First-principles data

L21 Ni2CuSb(110) surface, t_film = 4.2 Å / DFT (PBEsol) / D(E) averaged from about 0.2 eV below to about 0.2 eV above EF 0.876 states/eV per atom
PtZn3(100) surface (#139), t_film = 7.5 Å / r2SCAN+SOC (remark: doubtful) / D(E) averaged from about 0.2 eV below to about 0.2 eV above EF 0.246 states/eV per atom
SnAu (#221) / hybrid DFT (HSE06) / D(E) averaged from about 0.2 eV below to about 0.2 eV above EF 0.361 states/eV per atom / ⟨vF⟩ 14.87 10⁵ m/s
Mg2Pd3Sn (#164) / r2SCAN+D3(BJ) / D(E) averaged from about 0.2 eV below to about 0.2 eV above EF 0.323 states/eV per atom
Sc2CuS(001) surface (#63), t_film = 11.2 Å / optB88-vdW / D(E) averaged from about 0.2 eV below to about 0.2 eV above EF 0.653 states/eV per atom
Sc3RhGaAl2Sn2(010) surface (#38), t_film = 17.9 Å / rev-vdW-DF2 / D(E) averaged from about 0.2 eV below to about 0.2 eV above EF 0.413 states/eV per atom
TiAlN (I-4m2), (100) surface, 6.2 Å film / DFT-LDA / D(E) averaged from about 0.2 eV below to about 0.2 eV above EF 0.475 states/eV per atom
Ru2NiCu (P4/mmm), (110) surface, 7.2 Å film / hybrid DFT (HSE06) / D(E) averaged from about 0.2 eV below to about 0.2 eV above EF 1.073 states/eV per atom